InGaZnO4 (P2/m), interstitial Zn, Ga and Zn ordered in rows, charge +2, on the In site with 6 O at 2.17 to 2.23 Å, atom: In with 4 O at 2.05 to 2.12 Å, 3 Zn at 2.47 to 2.95 Å and 1 Ga at 2.95 Å, part of the defect by r²SCAN ΔSCF (remark: such values missed their lab check, which had only other elements; metastable, as the same atoms form a lower defect) -> core-level In 3d binding-energy shift (relative to the mean over In's sites in the perfect crystal) 1.23 eV, initial-state part of the In 3d shift (relative to the mean over In's sites in the perfect crystal) 1.48 eV, final-state (screening) part of the In 3d shift (relative to the mean over In's sites in the perfect crystal) -0.25 eV
unsupported ultrathin film of rutile-phase SnO₂ (P42/mnm) consisting of 8 cation planes parallel to (100), uncovered surfaces by one-shot HSE06 on r²SCAN+rVV10 orbitals and geometries (remark: not checked against measurements; a one-shot gap may be too wide; the k-mesh can miss a band edge) -> electron affinity (mean of both faces) 6.22 eV, calculated band gap (counting any surface states) 3.0 eV
a-Si₃N₄ slab terminated by NH₂ (4.3 nm⁻²) and NH (4.3 nm⁻²), reaction [C6H4N3]* + MoO2Cl2 → Cl* + [C6H4N3]MoO2Cl at a full inhibitor layer of benzotriazole (bound by benzotriazole + NH2* → C6H4N3* + NH3; 3.4 per nm²), supercell area 1.16 nm², p_gas = 10 Pa by transition-state theory on ωB97M-V//r²SCAN+rVV10 (remark: not checked against measurements; an unconfirmed saddle; its edge-sharing tetrahedra may be unusually reactive; one patch of a glass that a learned potential made; the slab has a lower form; with estimated vibrations) -> Arrhenius activation energy of the reaction from the adsorbed state (400 °C) 1.46 eV, log10 of the rate constant of the reaction from the adsorbed state in s⁻¹ (400 °C) 2.3, log10 of the reverse rate constant in s⁻¹ (400 °C) 10.1, log10 of the reaction probability per collision (400 °C) -8.8
monocation [Al(C₂H₆O₇P₂)(H₂O)₅]⁺ in water solution, octahedral, singlet, ligand bound by 1 phosphoryl O, protonated at alcohol O and phosphoryl O ×2; ligand, in any protonation state: 1-hydroxyethane-1,1-diphosphonate by B3LYP-D4/C-PCM with no outer waters -> bond length from Al to the ligand's phosphoryl O 1.815 Å, shortest bond length from Al to water 1.891 Å, longest bond length from Al to water 1.946 Å